r²SCAN+rVV10 gives β-KrF2 in P42/mnm a nearest-neighbour bond length d(Kr–F) of 1.90 Å.

DFT-r2SCAN predicts that Sr4AgIn12 in Im-3m, #229 (remark: metallic, and in good metals electrons carry most of the heat) has a Pugh ratio (K/G) of 1.93, a longitudinal speed of sound of 3.24 km s⁻¹, a transverse speed of sound of 1.79 km s⁻¹, an average elastic wave velocity vm of 2.00 km s⁻¹, a Debye temp. of 197 K and a κL,min of 0.42 W/mK.

DFT-r2SCAN gives Sr2FeO3S in P4/nmm a real relative permittivity (n² − k²) at 633 nm of 3.8 and an optical dielectric constant (imaginary part, 633 nm) of 7.5.

DFT-r2SCAN predicts that La2Mg4RuPd in Amm2, #38 has an electric field gradient Vzz at Ru of 12.6 ×10²¹ V/m², an electric field gradient asymmetry η at the ruthenium nucleus of 0.56, an absolute value of eQV_zz/h at the ruthenium nucleus of 140 MHz, a highest zero-field quadrupole resonance frequency of the Ru nuclei of 39.9 MHz, an electric field gradient Vzz at Pd of 12.1 ×10²¹ V/m² and an electric field gradient asymmetry η at the palladium nucleus of 0.28.